compound; space group; case; method; remark; result
clean m-ZrO2(-111); -; etch step CH3F(g) → CH3 (on 1 O) + F (on 1 Zr) (CH3F breaking its C-F bond), 1.33 nm² cell; rev-vdW-DF2//r²SCAN+rVV10; not checked against measurements; "adsorption energy before reaction (negative if bound) -0.60 eV; E(product) − E(separated reactants) -1.76 eV"
surface reaction AlClI3_ads → AlClI2_ads + I_ads on NiAl(110), Al/Ni termination; -; -; harmonic transition-state theory on rev-vdW-DF2; "this method missed its lab check on barriers; an adsorbate has partly split; the saddle has no imaginary mode on a rigid slab"; "lg(k_fwd/s⁻¹) at 200 °C 12.3; lg(k_fwd/s⁻¹) at 300 °C 12.3; lg(k_fwd/s⁻¹) at 400 °C 12.3"
H atom in an interstitial position near the boundary between orthorhombic Hf0.5Zr0.5O2(100) and amorphous SiO2; -; 0.9 Å into the amorphous SiO2 from interface 1, bonded to 1 O at charge +1, bonded to 1 Si at charge -1; HSE06; "one site in one model; shallow levels aren't counted"; "q_stable at EF = E_VBM of orthorhombic Hf0.5Zr0.5O2 1 e; lowest-formation-energy charge state at the CBM of orthorhombic Hf0.5Zr0.5O2 -1 e"
gas-phase reaction MoO2Cl2 + C6H5OH → MoO2(OC6H5)Cl + HCl; -; "second reactant: a molecular model of a phenolic hydroxyl; surface modeled: an oxidised carbon mask, or a resist"; transition-state theory with Eckart tunneling on PBE0-D3(BJ)//ωB97X-D3(BJ); not checked against measurements; "log10(k∞/cm³ molecule⁻¹ s⁻¹) at 100 °C -20.7; log10(k∞/cm³ molecule⁻¹ s⁻¹) at 200 °C -19.6; log10(k∞/cm³ molecule⁻¹ s⁻¹) at 300 °C -18.9; log10(k∞/cm³ molecule⁻¹ s⁻¹) at 400 °C -18.3"
zinc blende InP; F-43m; substitutional Zr on the In site (ZrIn), charge +1, no free-carrier scattering, 1e20 defects/cm³; HSE06 (partly with r²SCAN force constants) + T-matrix and Boltzmann transport; "the same calculation in r2SCAN missed its lab check on dopants that give free carriers; the defect's scattering is probably a little low"; "mean inverse phonon lifetime at 0.5 THz from defect-induced force-constant changes alone 0.059 ns⁻¹; mean inverse phonon lifetime at 1 THz from defect-induced force-constant changes alone 1.4 ns⁻¹; mean inverse phonon lifetime at 1.5 THz from defect-induced force-constant changes alone 11 ns⁻¹; mean inverse phonon lifetime at 2 THz from defect-induced force-constant changes alone 31 ns⁻¹; mean inverse phonon lifetime at 3 THz from defect-induced force-constant changes alone 15 ns⁻¹"
gaseous RuH2(CO)4⁻; -; doublet, anion of: tetracarbonyldihydridoruthenium; ωB97X-D3(BJ); -; "smallest ruthenium–hydrogen internuclear separation (central atom to ligand) 1.635 Å; longest Ru(center)–H(ligand) distance 1.651 Å; smallest ruthenium–carbon internuclear separation (central atom to ligand) 1.899 Å; longest Ru(center)–C(ligand) distance 2.159 Å; θ_min(C–Ru–C) 89 degrees; maximum C-Ru-C angle 165 degrees"
gas-phase reaction Sc(Me-amd)Cp2 → Sc(CH3NC(CH2)NCH3)Cp + CpH; -; Me-amd: N,N'-dimethylacetamidinate; r²SCAN+rVV10//PBE0-D3(BJ); "the same calculation in ωB97M-V missed its lab check on main-group barriers; the saddle lies below the separated products"; ΔH‡(298 K), single step 202.0 kJ/mol
monoclinic HfO2; -; F–C complex (FO–CO), charge +2, spin 1/2, on the O site with 3 Hf at a mean 2.08 Å and the O site with 3 Hf at a mean 2.08 Å, about C1 symmetry, nucleus: C with 1 O at 1.45 Å and 2 Hf at 2.18 to 2.20 Å, part of the defect and with the most spin; HSE06; -; "principal ¹³C hyperfine coupling constant of smallest magnitude 28.5 MHz; intermediate-magnitude principal value of the ¹³C hyperfine tensor 35.8 MHz; ¹³C hyperfine tensor eigenvalue with the largest absolute value 224 MHz; core spin-polarisation contribution to the ¹³C Fermi contact term -72.5 MHz"
amorphous In2O3; -; "O atom (bonded to 4 In; 3.58 Å from the defect) at interstitial H (charge -1; as a hydroxyl; nearest metals In at 2.6 Å, In at 2.7 Å, In at 2.7 Å, In at 2.8 Å and In at 2.9 Å)"; r2SCAN; "not checked against measurements; a learned potential made the glass; it may ionize in a larger cell; metals trap two of the electrons, and in HSE06 such forms are almost never as stable as charge +1; without the cell's charged background, about 0.2 eV higher per unit of positive charge; with the core hole its sign may differ"; "O 1s binding energy shift in the initial-state approximation, relative to the O mean in the pristine film -0.34 eV; defect-induced initial-state shift in the O 1s binding energy of the same atom 0.13 eV"
AlV2C MAX phase; -; averaged over orientations, single crystal with fully diffuse surfaces; PBEsol + a Boltzmann size-effect model; "not checked against measurements; its bulk resistivity comes from a calculation that missed its lab check"; "ρ(295 K) of a square wire, w = h = 5 nm 59.4 uOhm cm; ρ(295 K) of a square wire, w = h = 10 nm 41.2 uOhm cm; ρ(295 K) of a square wire, w = h = 20 nm 32.1 uOhm cm; ρ(295 K) of a square wire, w = h = 50 nm 26.8 uOhm cm"
the gas-phase dissociation Rh(EtCp)(C2H4)2 → Rh(C2H4)2 + EtCp; -; -; ωB97M-V//ωB97X-D3(BJ); not checked against measurements; D_0 3.35 eV
transition state of the gas-phase reaction HfCp2Cl2 + C6H5OH → Hf(OC6H5)Cp2Cl + HCl; -; "singlet path; second reactant: a molecular model of a phenolic hydroxyl; surface modeled: an oxidised carbon mask, or a resist"; ωB97X-D3(BJ); -; "imaginary frequency ν‡ (absolute value) 79 cm^-1; sum of Hirshfeld atomic charges Σq over the fragment from reactant 1 -0.04 e"
SiH3Br(a) → SiH2Br(a) + H(a) on the W(110) facet; -; -; r²SCAN+rVV10//rev-vdW-DF2; "the same calculation in rev-vdW-DF2 missed its lab check; it probably has a faster way to split"; "activation energy from the adsorbed reactant 0.02 eV; transition-state energy referenced to the vapor-phase reactant -3.23 eV"
gaseous tris(dimethylamido)antimony (Sb(NMe2)3); -; "C atom (bonded to 3 H and N; one of 6 alike), isolated molecule"; r²SCAN ΔSCF on r²SCAN+rVV10 geometries; its lab check passed, but lacked some of these elements; "carbon 1s ionisation energy referred to the vacuum level and calibrated against one measured line 290.87 eV; C 1s core-level shift with respect to C bound to 4 H atoms in gaseous CH4 0.03 eV; initial-state component of the C 1s binding energy shift with respect to C coordinated by 4 H atoms in gaseous CH4 0.90 eV; final-state contribution to the C 1s core-level shift relative to C bonded to 4 H in gas-phase CH4 -0.87 eV"
the reaction HCOO* → CO2* + H* on Mo(111); -; -; harmonic transition-state theory on rev-vdW-DF2; "this method missed its lab check on barriers; the path may rise further; only an estimate, as no saddle converged"; "lg(k_fwd/s⁻¹) at 200 °C 8.9; lg(k_fwd/s⁻¹) at 300 °C 9.5; lg(k_fwd/s⁻¹) at 400 °C 9.9; log10 kb (s⁻¹ per site, unit coverages) at 300 °C 5.4"
Si0.5Ge0.5(100)-(2×1), with one F on each dimer atom; -; "etch step (*Ge)(*Si)SiF2 + HF(g) → (*Ge)SiF3 + *SiH (HF breaking the Si-Si back bond; once the site has reacted with 1 F2), at the Si that starts bonded to F at 1.59, F at 1.59, Si at 2.34 and Ge at 2.38 Å, whose 2.34 Å bond breaks, 1.22 nm² cell"; RPBE//r²SCAN+rVV10; "r2SCAN+rVV10 missed its lab check on barriers; one random arrangement of the alloy"; "E(TS) − E(adsorbed reactants) 1.38 eV; relative TS energy (separated reactants = 0) 1.40 eV; backward barrier 2.17 eV"
Cd3Au; P63cm; r2SCAN structure; HSE06 + Boltzmann transport with a constant mean free path; the same calculation in r2SCAN missed its lab check; "apparent charge-carrier density from the modulus of the mean Hall constant at 295 K 5.42 ×10²² cm⁻³; Hall-effect mobility at 295 K per nm of carrier mean free path 0.730 cm2/V·s"
layer of CH adsorbed on the silicon-terminated (021) face of ZrSi2 (indexed with c < a < b); -; 0.92 nm² cell; optB88-vdW//rev-vdW-DF2; not checked against measurements; "average formation energy per adsorbate at a coverage of 1.1 nm⁻², relative to gas-phase CH4 and H2 0.70 eV; average formation energy per adsorbate at a coverage of 4.4 nm⁻², relative to gas-phase CH4 and H2 0.87 eV; average formation energy per adsorbate at a coverage of 6.6 nm⁻², relative to gas-phase CH4 and H2 1.14 eV"
interstitial H near the interface of Si3N4 on the polar faces of GaN; -; 0.9 Å into the amorphous Si3N4 from interface 2, the N face, (000-1), of GaN against Si3N4, bonded to 1 N at charge +1, bonded to 1 Si at charge -1; HISS; "one site in one model; one charge is only metastable; the same calculation in HSE06 missed its lab check"; thermodynamic charge-state transition energy (+1/0) from the valence band top of GaN 5.23 eV
SiOCH model surface of methylated a-SiO2 (2.8 Si-CH3/nm², 1.4 OH/nm²); -; AlCl3 adsorbed, 1.45 nm² cell; optB88-vdW//r²SCAN+rVV10; "not checked against measurements; one patch of a glass that a learned potential made; the slab may have a lower form"; molecular adsorption energy (negative if bound) -1.42 eV
amorphous InGaZnO4; -; "Zn atom (neighbours O at 1.99, 2.01, 2.08 and 2.08 Å; nearest metal Ga at 2.86 Å; 2.27 Å from the defect) at an O vacancy (charge +2; the missing O was bonded to 1 Ga and 2 Zn; nearest metals Zn at 2.3 Å, Zn at 3.0 Å, Ga at 3.4 Å, Zn at 3.5 Å and Ga at 3.6 Å)"; r²SCAN ΔSCF; "not checked against measurements; a learned potential made the glass; includes a lasting rearrangement of the glass; without the cell's charged background, about 0.2 eV higher per unit of positive charge"; ΔBE(Zn 2p) relative to the Zn mean in the defect-free film 0.97 eV
Bi-substituted 4H-SiC (P63mc, 6.25% of Si atoms replaced, dopant density 3.0×10²¹ cm⁻³); -; periodic array of neutral dopants, site beside 4 C (quasi-cubic), at the undoped r2SCAN lattice, a competing form, moved to the site beside 4 C (hexagonal), site symmetry 3m; r2SCAN; not checked against measurements; "energy above the most stable configuration (3m site symmetry) 0.13 eV; mean Bi nearest-neighbour bond length 2.121 Å; shortest bond length around Bi 2.115 Å; maximum nearest-neighbour distance of Bi 2.140 Å; Bi off-centering distance 0.02 Å"
wurtzite GaN; -; substitutional F on the N site (FN), charge 0, atom: Ga with 3 N at 1.99 to 2.06 Å, 2.8 Å from the defect; r2SCAN; -; "net Bader charge on Ga in the ground state 0.99 e; Bader charge difference Δq of Ga (defective minus pristine crystal) -0.62 e"
free-standing slab model of the anatase (I41/amd) TiO2 (101) surface containing 4 cation layers; -; 2×1 cell, with 4 H2O taken up on each face per 39 Å² cell; r²SCAN+rVV10; "the same calculation in HSE06 missed its lab check; some molecules are loosely bound and turn easily; sensitive to the arrangement of H; the k-mesh can miss a band edge"; ionization energy (IE) from the bulk VBM to the mean vacuum level of the two faces 7.61 eV